First-principles data

We ran DFT (r2SCAN) on orthorhombic Cu₅Si₂ [Cmcm] and found that its hyperbolic bandwidth is 0.00 eV, its C* (CIE L*C*h) is 21, its lightness in CIE L*a*b* colour space is 85.9, its a* is 9, its color coordinate b* is 19 and its lowest principal plasma energy is 5.79 eV.

When trigonal Ca₂ZnO₃ [P-3m1] is calculated with Slack's formula on r2SCAN's elastic constants, the κL (Slack, 300 K) is 5.4 W/(m K).